DFT results

Q: What does r2SCAN+D3(BJ) give for hexagonal TlGaSSe (P63mc) (ε_biax = +1.2% in the (0001) plane)?
A: The V/N is 26.1 Å³ per atom.